{"formula": "K2TiN2", "sg": "Ibam", "case": "non-spin-polarized", "xc": "r2SCAN+rVV10", "atomic volume [Å^3/atom]": 18}
{"formula": "Mn6Be7", "sg": "I4/mmm", "xc": "r²SCAN", "atomic volume [Å^3/atom]": 10}
{"formula": "FeOsCl6", "sg": "R-3", "xc": "r2SCAN+U", "atomic volume [Å^3/atom]": 22}
{"formula": "Sr2SnSe4", "sg": "I4_1/a", "xc": "r²SCAN", "atomic volume [Å^3/atom]": 36}
{"formula": "SrAgAl2Si", "sg": "I4mm", "xc": "GGA-PBE", "atomic volume [Å^3/atom]": 21}
{"formula": "Sr3Ni", "sg": "Pnma", "xc": "r²SCAN", "atomic volume [Å^3/atom]": 42}
{"formula": "vacancy-ordered double perovskite Rb2TeBr6", "sg": "Fm-3m", "xc": "r2SCAN+rVV10", "atomic volume [Å^3/atom]": 34}
{"formula": "W2Fe5Al3", "sg": "I4/m", "xc": "r²SCAN", "atomic volume [Å^3/atom]": 12}
{"formula": "RbBiCdTe3", "sg": "Cmcm", "xc": "r2SCAN+rVV10", "atomic volume [Å^3/atom]": 36}
{"formula": "Ba2Sr2Hg3O7", "sg": "R-3m", "xc": "r²SCAN", "atomic volume [Å^3/atom]": 21}
{"formula": "CsSc(CO3)2", "sg": "R-3m", "xc": "r²SCAN", "atomic volume [Å^3/atom]": 15}
{"formula": "SrNbB4", "sg": "P6/mmm", "case": "no spin", "xc": "r²SCAN", "atomic volume [Å^3/atom]": 11}
{"formula": "LiFeSe2", "sg": "R3m", "xc": "r2SCAN+rVV10", "atomic volume [Å^3/atom]": 23}
{"formula": "K3TiS4", "sg": "Pmm2", "xc": "r2SCAN+rVV10", "atomic volume [Å^3/atom]": 27}
{"formula": "EuPtSi", "sg": "P2_13", "xc": "GGA-PBE", "atomic volume [Å^3/atom]": 22}
{"formula": "K2CN2", "sg": "C2/m", "xc": "PBE0", "atomic volume [Å^3/atom]": 18}